Relaxed structures from a DFT study of the Al vacancy at the Al core of the 90° Shockley partial in AlAs (F-43m)

They can include metastable forms and reference structures, such as a clean host or a free molecule. Learned potentials proposed many of the starting structures, and made any amorphous part.

The defect in the dipole's cell (Al287As288, net moment 1 μB), relaxed in r2SCAN:
575
Lattice="19.6482 -19.728 0.0167 22.0094 19.728 -0.0284 0 0 16.0645" pbc="T T T"
As 20.501 -16.85 0.038
Al 22.805 -16.026 0.045
As 15.694 -13.561 0.028
As 22.669 -13.565 0.028
Al 18.019 -12.734 0.024
Al 24.964 -12.725 0.036
As 10.988 -10.282 0.028
As 17.979 -10.267 0.014
As 24.915 -10.269 0.015
Al 20.303 -9.45 0.011
Al 27.221 -9.457 0.008
Al 13.316 -9.423 0.024
As 27.23 -7.001 0
As 13.341 -6.938 0.022
Al 29.539 -6.202 0.01
Al 8.66 -6.094 0.015
Al 15.689 -6.134 0.01
As 36.292 -3.781 -0.004
As 15.781 -3.668 0.014
As 29.603 -3.737 -0.004
As 8.632 -3.612 0.003
Al 3.86 -2.867 0.023
Al 18.145 -2.869 -0.001
As 18.417 -0.415 0.023
As 35.497 2.829 0.023
As 21.135 2.871 -0.01
Al 37.826 3.703 0.008
As 16.689 6.146 -0.009
As 30.646 6.104 0.03
As 23.614 6.171 -0.007
Al 18.996 6.976 -0.011
Al 25.952 6.988 -0.001
Al 32.991 6.954 0.007
As 19.048 9.437 0
As 26.005 9.458 0
Al 14.464 10.244 0.017
Al 21.354 10.273 -0.005
Al 28.337 10.288 0.011
As 21.333 12.736 -0.002
As 28.34 12.767 -0.004
Al 16.73 13.502 -0.004
Al 23.644 13.564 -0.005
As 23.553 16.026 -0.008
Al 18.905 16.836 -0.009
As 3.555 -0.414 0.099
Al 1.201 0.424 0.051
Al 8.384 0.504 0.054
Al 30.635 3.619 0.073
Al 9.981 3.78 0.053
As 14.437 12.687 0.057
Al 31.928 -3.011 0.196
As 32.488 -0.605 0.698
As 34.774 -0.607 1.773
As 28.805 -0.47 1.899
As 14.717 -0.34 1.943
Al 24.313 0.425 1.916
As 17.017 -16.845 2.034
Al 19.332 -16.018 2.037
As 19.195 -13.559 2.028
As 26.123 -13.573 2.028
Al 14.482 -12.772 2.033
Al 21.507 -12.741 2.027
As 14.473 -10.285 2.028
As 21.458 -10.28 2.015
As 28.351 -10.286 2.013
Al 16.807 -9.45 2.023
Al 23.767 -9.455 2.016
Al 30.656 -9.503 2.004
Al 9.824 -9.425 2.036
As 30.642 -7.074 2.004
As 16.84 -6.976 2.019
As 23.784 -6.996 2.002
As 9.834 -6.932 2.028
Al 19.179 -6.163 2.009
Al 26.093 -6.183 1.999
Al 12.156 -6.036 2.007
As 5.085 -3.67 2.03
As 19.292 -3.698 2.004
As 26.178 -3.721 1.981
As 12.16 -3.53 1.982
Al 35.155 -3.037 2.02
Al 21.634 -2.867 1.988
Al 28.488 -2.93 1.991
Al 7.424 -2.823 2.033
Al 14.561 -2.806 1.991
As 21.946 -0.414 1.964
Al 4.8 0.431 2.05
Al 17.177 0.434 1.974
Al 39.367 0.43 2.001
As 10.968 2.705 1.977
As 4.333 2.866 2.028
As 17.642 2.863 1.987
As 24.656 2.872 1.976
Al 34.206 3.57 2.025
Al 6.623 3.695 2.02
Al 19.979 3.694 1.987
Al 27.037 3.669 1.986
Al 13.082 3.799 1.983
As 27.125 6.14 2
As 34.151 6.07 2.009
As 13.279 6.234 1.993
As 20.134 6.155 1.998
Al 29.476 6.947 2.04
Al 8.76 6.997 1.999
Al 15.58 6.992 2.001
Al 22.454 6.991 1.998
As 15.609 9.437 2.019
As 29.507 9.435 2.019
As 22.512 9.456 2.004
Al 17.904 10.264 2.009
Al 24.835 10.284 2.005
As 17.873 12.718 2.016
As 24.827 12.753 2.004
Al 20.167 13.554 2.005
Al 27.153 13.588 2.005
As 20.063 16.014 2.001
Al 22.356 16.851 1.996
As 22.057 19.309 2.007
Al 32.937 -6.296 2.108
As 7.259 -0.356 2.081
As 31.758 2.778 2.13
As 32.892 -3.865 2.235
Al 31.052 0.405 2.403
As 38.147 -0.419 3.946
Al 27.673 0.404 3.875
Al 35.75 0.406 3.936
Al 13.587 0.548 3.943
Al 10.017 3.757 3.919
As 20.502 -16.855 4.038
Al 22.806 -16.032 4.038
As 15.688 -13.575 4.034
As 22.66 -13.576 4.032
Al 24.959 -12.756 4.024
Al 18.015 -12.746 4.032
As 10.987 -10.295 4.039
As 17.98 -10.28 4.024
As 24.896 -10.302 4.02
Al 20.302 -9.46 4.02
Al 27.195 -9.492 4.014
Al 13.309 -9.416 4.027
As 27.18 -7.053 4.009
As 20.332 -6.997 4.01
As 13.323 -6.92 4.014
Al 29.495 -6.331 4.011
Al 22.649 -6.168 4.006
Al 8.664 -6.09 4.044
Al 15.674 -6.114 4.016
As 29.478 -3.915 3.983
As 22.76 -3.707 3.991
As 15.743 -3.635 4.006
Al 3.842 -2.878 4.029
Al 18.125 -2.856 3.998
Al 25.079 -2.881 3.984
As 3.571 -0.419 4.006
As 18.377 -0.4 3.964
As 25.356 -0.424 3.952
Al 1.213 0.422 4.012
Al 20.776 0.421 3.963
As 28.192 2.829 4.014
As 14.217 2.941 3.985
As 21.138 2.868 3.98
As 35.468 2.853 4.016
Al 16.544 3.703 3.999
Al 23.487 3.698 3.982
Al 37.815 3.689 4.002
As 9.894 6.206 4.02
As 16.693 6.16 4.013
As 23.617 6.162 3.998
Al 32.989 6.94 4.024
Al 12.164 7.05 3.997
Al 19 6.982 4.008
Al 25.955 6.98 4.005
As 19.047 9.441 4.016
As 12.154 9.48 4.01
As 26.006 9.453 4.01
Al 14.47 10.228 4.035
Al 21.352 10.275 4.012
Al 28.339 10.285 4.023
As 21.327 12.737 4.013
As 28.343 12.768 4.016
Al 16.725 13.522 4.032
Al 23.637 13.562 4.009
As 23.539 16.023 4.003
Al 18.891 16.855 3.999
As 36.283 -3.751 4.06
As 8.656 -3.597 4.052
Al 11.024 -2.715 4.062
Al 8.423 0.524 4.081
As 7.75 2.902 4.056
Al 30.613 3.618 4.129
As 30.638 6.101 4.07
As 14.452 12.659 4.077
Al 31.694 -3.039 4.23
As 11.084 -0.229 4.218
As 31.158 -0.621 4.701
As 28.859 -0.626 5.75
As 16.99 -16.855 6.038
Al 19.312 -16.033 6.039
As 19.183 -13.571 6.04
As 26.1 -13.559 6.039
Al 21.496 -12.752 6.036
Al 14.518 -12.741 6.043
As 14.492 -10.267 6.027
As 21.447 -10.291 6.03
As 28.343 -10.27 6.026
Al 23.754 -9.467 6.022
Al 30.649 -9.485 6.039
Al 16.821 -9.442 6.028
As 30.635 -7.052 6.042
As 16.852 -6.972 6.009
As 23.765 -7.011 6.017
Al 19.187 -6.16 6.011
Al 26.073 -6.212 6.015
Al 12.17 -6.094 6.043
As 26.132 -3.76 6.002
As 5.031 -3.702 6.044
As 19.3 -3.696 5.99
Al 28.447 -3.045 5.983
Al 7.349 -2.853 6.039
Al 21.64 -2.867 5.995
Al 14.592 -2.794 6.033
As 34.797 -0.454 5.98
As 7.056 -0.39 5.977
As 21.931 -0.412 5.966
As 14.807 -0.32 5.968
Al 4.686 0.42 6.003
Al 17.248 0.439 5.981
Al 24.278 0.432 5.968
Al 39.334 0.418 5.967
As 4.294 2.865 6.031
As 17.692 2.873 5.992
As 24.636 2.877 5.995
Al 6.574 3.715 6.039
Al 20.018 3.698 5.993
Al 27.005 3.685 6.001
Al 13.264 3.847 6.034
As 27.113 6.15 6.018
As 34.2 6.144 6.032
As 20.15 6.16 6.01
As 13.295 6.271 6.014
Al 8.733 7.016 6.004
Al 15.604 7.018 6.028
Al 22.467 6.988 6.009
As 29.5 9.436 6.037
As 15.616 9.458 6.048
As 22.512 9.451 6.017
Al 17.913 10.273 6.026
Al 24.832 10.271 6.019
As 17.88 12.723 6.034
As 24.809 12.737 6.018
Al 20.169 13.571 6.019
Al 27.13 13.56 6.021
As 20.06 16.032 6.01
Al 22.355 16.861 6.007
As 22.064 19.321 5.978
Al 9.825 -9.447 6.052
As 9.832 -6.957 6.051
Al 32.939 -6.278 6.093
As 12.198 -3.597 6.058
Al 35.11 -2.912 6.053
As 31.935 2.838 6.14
As 11.01 2.972 6.076
Al 34.282 3.676 6.061
Al 29.464 6.957 6.061
As 32.892 -3.848 6.166
Al 32.515 0.439 6.421
Al 11.348 0.579 6.526
As 18.472 -0.415 7.944
As 25.492 -0.416 7.923
Al 27.903 0.405 7.889
As 20.476 -16.861 8.047
Al 22.772 -16.033 8.048
As 22.651 -13.572 8.044
Al 24.94 -12.723 8.031
As 17.979 -10.274 8.04
As 24.898 -10.271 8.031
Al 13.323 -9.458 8.042
Al 20.302 -9.454 8.038
Al 27.199 -9.455 8.028
As 13.361 -6.982 8.018
As 20.328 -6.987 8.026
As 27.204 -7.008 8.028
Al 22.648 -6.162 8.024
Al 29.512 -6.226 8.044
Al 15.7 -6.147 8.018
As 29.549 -3.781 8.029
As 15.81 -3.677 7.991
As 22.762 -3.694 8.009
As 36.27 -3.746 8.048
Al 10.839 -2.911 8.036
Al 18.172 -2.866 8.001
Al 25.087 -2.865 8.005
As 3.581 -0.406 8.048
As 38.285 -0.418 8.004
Al 1.204 0.416 8.025
Al 20.815 0.423 7.969
Al 35.929 0.362 8.015
As 28.221 2.846 7.987
As 21.155 2.872 8.002
As 14.404 3.058 8.026
Al 23.493 3.705 8.007
Al 37.815 3.69 8.035
Al 9.899 3.825 8.047
Al 16.691 3.781 8.023
As 16.75 6.22 8.032
As 23.616 6.164 8.021
As 9.857 6.254 8.027
Al 32.991 6.938 8.048
Al 12.16 7.036 8.028
Al 19.047 7.02 8.025
Al 25.951 6.971 8.029
As 25.989 9.436 8.032
As 12.156 9.465 8.026
As 19.067 9.471 8.033
Al 28.318 10.248 8.047
Al 21.369 10.294 8.027
As 28.29 12.713 8.037
As 21.334 12.753 8.027
Al 16.718 13.535 8.036
Al 23.643 13.572 8.027
As 23.539 16.034 8.02
Al 18.89 16.851 8.022
As 15.693 -13.572 8.054
Al 18.018 -12.743 8.051
As 10.989 -10.299 8.065
Al 8.601 -6.184 8.059
As 8.507 -3.731 8.066
Al 3.841 -2.868 8.057
Al 7.851 0.438 8.13
Al 13.879 0.679 8.067
As 35.49 2.821 8.051
As 7.655 2.898 8.069
Al 30.633 3.608 8.113
As 30.644 6.094 8.066
Al 14.461 10.257 8.056
As 14.431 12.699 8.096
Al 31.847 -2.998 8.204
As 10.046 -0.574 8.16
As 32.248 -0.631 8.576
Al 11.557 0.627 9.559
As 12.268 -3.652 9.941
As 15.127 -0.381 9.941
Al 24.312 0.423 9.946
As 26.07 -13.519 10.043
As 21.453 -10.281 10.047
As 28.335 -10.245 10.039
Al 16.812 -9.456 10.05
Al 23.76 -9.455 10.044
Al 30.651 -9.486 10.044
As 30.645 -7.059 10.039
As 16.846 -6.979 10.038
As 23.774 -6.995 10.035
Al 19.183 -6.16 10.035
Al 26.082 -6.182 10.034
Al 12.193 -6.129 10.01
As 19.3 -3.692 10.022
As 26.161 -3.721 10.022
Al 21.641 -2.862 10.016
Al 28.47 -2.93 10.027
Al 14.67 -2.819 9.989
As 28.763 -0.471 9.974
As 34.778 -0.51 9.965
As 21.942 -0.407 9.985
Al 17.443 0.427 9.982
Al 39.398 0.424 10.02
As 17.748 2.877 10.025
As 24.657 2.871 10.01
As 11.001 2.972 10.023
Al 20.052 3.71 10.024
Al 27.038 3.663 10.02
Al 6.485 3.765 10.037
Al 13.263 3.84 10.025
As 27.125 6.135 10.034
As 34.155 6.052 10.048
As 20.167 6.169 10.031
As 13.301 6.267 10.041
Al 8.706 7.05 10.02
Al 15.61 7.021 10.041
Al 22.478 7 10.032
As 22.518 9.462 10.036
Al 17.913 10.282 10.042
Al 24.836 10.283 10.04
As 17.876 12.734 10.044
As 24.813 12.747 10.039
Al 20.169 13.568 10.037
Al 27.134 13.575 10.047
As 20.063 16.024 10.028
Al 22.355 16.858 10.029
As 22.102 19.32 10.021
As 17.012 -16.85 10.063
Al 19.325 -16.024 10.065
As 19.193 -13.563 10.059
Al 14.486 -12.787 10.065
Al 21.503 -12.744 10.057
As 14.48 -10.302 10.055
Al 9.825 -9.439 10.075
As 9.839 -6.947 10.063
Al 32.934 -6.246 10.139
As 5.04 -3.689 10.074
Al 35.155 -2.912 10.072
Al 7.358 -2.815 10.1
Al 4.643 0.417 10.123
As 4.236 2.863 10.053
Al 34.22 3.545 10.069
Al 29.479 6.935 10.079
As 29.508 9.423 10.056
As 15.617 9.461 10.056
As 32.896 -3.814 10.24
As 31.765 2.755 10.163
As 6.99 -0.365 10.253
Al 31.043 0.378 10.402
As 11.897 -0.442 11.73
Al 27.638 0.411 11.93
Al 35.904 0.402 11.936
As 13.345 -6.954 12.042
As 20.327 -6.989 12.047
As 27.179 -7.04 12.044
Al 29.495 -6.317 12.043
Al 22.646 -6.165 12.045
Al 15.69 -6.131 12.044
As 29.485 -3.903 12.017
As 15.788 -3.655 12.03
As 22.749 -3.701 12.034
Al 18.16 -2.856 12.032
Al 25.071 -2.88 12.029
Al 11.205 -2.804 11.984
As 25.323 -0.421 12.005
As 38.275 -0.41 12.026
Al 14.131 0.425 12.014
Al 20.827 0.423 12.024
As 14.327 2.892 12.007
As 21.163 2.873 12.037
As 7.58 2.998 12.046
Al 16.617 3.713 12.026
Al 23.503 3.705 12.026
Al 37.829 3.699 12.043
Al 9.85 3.83 12.031
As 16.72 6.168 12.043
As 23.629 6.17 12.037
As 9.859 6.265 12.008
Al 19.022 6.99 12.037
Al 25.964 6.991 12.039
Al 12.155 7.054 12.04
As 19.055 9.446 12.044
As 12.153 9.485 12.044
As 26.017 9.466 12.044
Al 21.358 10.28 12.045
As 21.328 12.739 12.045
As 28.367 12.794 12.046
Al 23.635 13.563 12.046
As 23.528 16.023 12.041
Al 18.912 16.861 12.04
As 20.476 -16.855 12.084
Al 22.774 -16.028 12.092
As 15.7 -13.565 12.073
As 22.648 -13.571 12.073
Al 18.024 -12.739 12.068
Al 24.94 -12.736 12.071
As 10.991 -10.302 12.076
As 17.982 -10.272 12.06
As 24.889 -10.286 12.056
Al 20.305 -9.454 12.057
Al 27.188 -9.477 12.054
Al 13.32 -9.439 12.059
Al 8.691 -6.033 12.069
As 36.302 -3.746 12.072
As 8.73 -3.51 12.068
Al 3.826 -2.872 12.079
As 3.532 -0.415 12.13
As 18.461 -0.403 12.053
Al 1.195 0.421 12.08
As 28.187 2.831 12.055
As 35.5 2.848 12.063
As 30.642 6.085 12.109
Al 32.992 6.932 12.056
Al 14.467 10.244 12.069
Al 28.352 10.304 12.055
As 14.453 12.678 12.102
Al 16.731 13.533 12.061
Al 31.707 -3.026 12.248
Al 30.621 3.596 12.16
Al 8.128 0.608 12.29
As 31.185 -0.61 12.771
Al 10.473 0.62 13.372
As 28.867 -0.612 13.785
As 26.146 -3.755 14.042
As 19.291 -3.691 14.049
Al 28.461 -3.029 14.015
Al 21.633 -2.865 14.045
As 34.873 -0.461 13.963
Al 24.26 0.438 14.028
Al 39.4 0.429 14.034
As 24.636 2.883 14.044
As 10.95 2.98 13.992
Al 20.013 3.699 14.044
Al 27.004 3.697 14.037
Al 13.217 3.775 13.991
As 13.285 6.217 14.026
As 20.149 6.159 14.048
Al 8.735 7.022 14.045
Al 15.585 6.996 14.048
Al 22.467 6.991 14.045
Al 27.145 13.581 14.049
As 20.069 16.017 14.049
As 17.003 -16.847 14.089
Al 19.321 -16.022 14.095
As 19.19 -13.561 14.083
As 26.09 -13.523 14.088
Al 14.522 -12.731 14.08
Al 21.503 -12.744 14.084
As 14.491 -10.255 14.076
As 21.451 -10.283 14.07
As 28.347 -10.262 14.059
Al 23.76 -9.464 14.069
Al 30.652 -9.473 14.071
Al 9.827 -9.427 14.079
Al 16.822 -9.434 14.067
As 16.846 -6.963 14.059
As 23.77 -7.006 14.056
As 30.645 -7.039 14.071
As 9.848 -6.931 14.071
Al 32.95 -6.269 14.124
Al 19.183 -6.155 14.056
Al 26.08 -6.208 14.056
Al 12.195 -6.102 14.062
As 5.065 -3.684 14.068
As 12.268 -3.625 14.058
Al 35.148 -2.924 14.063
Al 7.386 -2.797 14.075
Al 14.647 -2.824 14.059
As 21.917 -0.409 14.052
Al 17.312 0.426 14.083
As 4.279 2.871 14.085
As 17.688 2.866 14.051
Al 34.304 3.683 14.084
Al 6.544 3.76 14.09
As 34.205 6.149 14.066
As 27.115 6.162 14.055
Al 29.467 6.966 14.09
As 15.61 9.44 14.072
As 29.507 9.449 14.068
As 22.516 9.455 14.051
Al 17.909 10.255 14.054
Al 24.838 10.28 14.052
As 17.885 12.704 14.057
As 24.822 12.746 14.05
Al 20.171 13.558 14.055
Al 22.36 16.856 14.054
As 22.095 19.317 14.064
As 32.918 -3.831 14.19
As 6.993 -0.374 14.245
As 14.931 -0.37 14.158
Al 4.656 0.422 14.157
As 31.958 2.825 14.184
Al 32.628 0.442 14.457
As 10.908 -0.244 15.699
Al 27.895 0.418 15.907
Al 35.985 0.391 15.948
As 22.765 -3.696 16.049
Al 25.09 -2.864 16.039
Al 10.97 -2.705 15.979
As 25.495 -0.414 15.962
As 38.304 -0.428 16.043
Al 13.492 0.545 16.012
As 14.198 2.924 16.044
As 28.223 2.856 16.018
Al 16.531 3.687 16.041
Al 23.48 3.711 16.049
As 9.882 6.224 16.04
Al 12.166 7.025 16.043
As 12.162 9.457 16.047
As 20.328 -6.985 16.065
Al 22.65 -6.162 16.062
Al 20.775 0.424 16.056
As 7.724 2.898 16.057
